Computed values

With rev-vdW-DF2, we obtain for WNb2C3 (space group P-3m1) a DOS near E_F (about ±0.2 eV) of 0.415 states/eV per atom.

With r²SCAN, we obtain for cubic F₃LiMg (space group Pm-3m) a V/N of 11 Å³ per atom.

Calculations on rhombohedral Hf₃N₅Nb₂ (space group R-3m) (under uniaxial strain of +0.5% in the [1-100] direction) with r²SCAN yield a V/N of 11 Å³ per atom.

With GGA-PBE, we obtain for tetragonal FeHf₅Sb₂ (space group I4/mcm) a lattice constant a of 10.91 Å and a cell length c of 5.564 Å.